At the rVV10 level, trigonal ordered Ga0.875Al0.125S (P3m1) (under biaxial strain of +2% in the (0001) plane) shows an average volume per atom of 23.0 Å³/atom. At the PBE0-1/3 level, Mg6MnO8 (Fm-3m) shows a net spin moment of 0.20 Bohr magnetons per atom. At the OFR2 level, monoclinic CrZr2NbN4 (C2/m) (remark: doubtful: it includes the strain energy of another functional's geometry) shows an E_form of -1.43 eV atom⁻¹. According to rev-vdW-DF2, epsilon-O (C2/m) (at 6 GPa) (remark: doubtful) has a mh* (harmonic average over directions) of 1.067 m₀. According to MACE-MPA-0 (machine-learned potential), rhombohedral Ba2CuB2O6 (R-3m) has a lowest zone-centre optic mode frequency (negative when imaginary) of -28.10 cm-1. At the rMS-RPBEl level, La2NiO4 (I4/mmm) (+4.5% uniaxial strain along [001]) (remark: not the ground state) shows a net spin moment of 0.26 Bohr magnetons per atom. At the r2SCAN level, orthorhombic Rh5Cu3 (Cmmm) (at the lattice parameters of Pt5Cu3) shows a Debye temperature from elastic wave velocities of 338.9 K. At the r2SCAN level, Hg3Zn2Te5 (Cm) shows an E_form of -0.33 eV atom⁻¹.